{"formula": "SrNi2As2O8", "sg": "R-3", "xc": "hybrid DFT (HSE06)", "calculated maximum bandgap in the neighbourhood of the Fermi energy [eV]": 4.545, "calculated highest occupied to lowest unoccupied eigenvalue gap [eV]": 4.545, "highest spin moment of any atom [μB]": 1.747}
{"formula": "Ca6RuO8", "sg": "I4/mmm", "xc": "DFT (LDA)", "highest spin moment of any atom [μB]": 1.382}
{"formula": "SrPtAuIn", "sg": "R3m", "case": "substitutional zinc impurity at the indium site (Zn_{In}), 1 of 8 replaced", "xc": "r²SCAN+SOC", "remark": "doubtful: the average over energy may be far from the value at the Fermi level itself, and can even change the other way", "electronic density of states near the Fermi level (within about 0.4 eV) [states/eV per atom]": 0.386}
{"formula": "Ti4AlSiC2", "sg": "P-6m2", "case": "neutral titanium monovacancy (V_{Ti}) (site 1 of 2), 32-site supercell, all Δμ = 0 relative to the elemental phases", "xc": "WC", "remark": "doubtful: it includes the strain energy of another functional's geometry", "formation energy [eV]": 5.52}
{"formula": "TaMo10", "sg": "C2/m", "xc": "hybrid DFT (HSE06)", "electronic density of states near the Fermi level (within about 0.4 eV) [states/eV per atom]": 0.428}
{"formula": "WRu3CoSi5", "sg": "P4mm", "case": "(110) facet, film 4.1 angstroms in thickness", "xc": "hybrid DFT (HSE06)", "remark": "doubtful: it includes the strain energy of another functional's geometry", "γ_surf [J/m²]": 1.64}
{"formula": "CrNi6Sb", "sg": "P4/mmm", "xc": "PBEsol+DMFT", "largest local d moment surviving at long times in the paramagnet [μB]": 2.803, "largest instantaneous d-shell magnetic moment [μB]": 3.254}
{"formula": "BaAgF5", "sg": "P-1", "xc": "DFT (r2SCAN)", "length of lattice vector a [angstrom]": 4.355, "length of lattice vector b [angstrom]": 6.838, "cell length c [angstrom]": 7.682}
{"formula": "O3-NaTiS2", "sg": "R-3m", "case": "(11-20) surface, 6.9 Å film", "xc": "HISS", "remark": "doubtful", "calculated smallest direct gap [eV]": 1.046}
{"formula": "Cd2Zn3S2Se3", "sg": "Imm2", "case": "(100) facet, film 6.0 angstroms in thickness", "xc": "BEEF-vdW", "ionization energy [eV]": 5.83}
{"formula": "CaCl2-type platinum(IV) oxide", "xc": "HISS", "calculated smallest direct gap [eV]": 3.043}
{"formula": "AgGaSTe", "sg": "Cc", "case": "substitutional indium impurity at the gallium site (In_{Ga}), 1 of 8 replaced", "xc": "hybrid DFT (HSE06)", "substitution energy [eV]": 0.15}